crystal  symmetry  case  theory  remark  result  experiment
(111)-oriented Cs2ZrI6 surface  Fm-3m  6.7 Å film  WC  doubtful: it includes the strain energy of another functional's geometry  E_surf 0.04 J m-2  -
HfTiN2  P4/mmm  (110) surface, 10.9 Å film  PBEsol  -  average nearest-neighbor distance 2.139 Å; distance between the top and bottom atomic planes of the slab 8.887 Å; minimum atomic pair distance r_min 2.040 Å  -
Rb2S  Pnma  (010) surface, 10.1 Å film  SCAN  -  ionization potential (IP) 2.96 eV  -
(11-20)-oriented CuAlTe2 surface  R-3m  8.0 Å film  PBE  -  ionization potential (IP) 5.25 eV  -
hcp Y  P63/mmc  (10-11) surface, 13.6 Å film  WC  -  work function 3.20 eV  Y (P63/mmc): work function 3.07 eV (thermionic)
W2SeTe3  P3m1  arsenic at the tellurium position (site 1 of 3), 8.33% As  PBE  doubtful: the moment doesn't fit the electron count, so bands are partly filled on this k-mesh  total spin magnetic moment of the cell 0.524 μB; maximum local spin moment 0.072 μB  -
PtPdNi2Si2Ge2  Pm  -  BLYP  -  formation energy from the elements -0.27 eV/atom  -
(110)-oriented α-CuInSe2 surface  -  4.2 Å film  PBEsol  -  electron affinity (EA) 4.15 eV  CuInSe2 (chalcopyrite, I-42d): electron affinity 4.58 eV (300 K)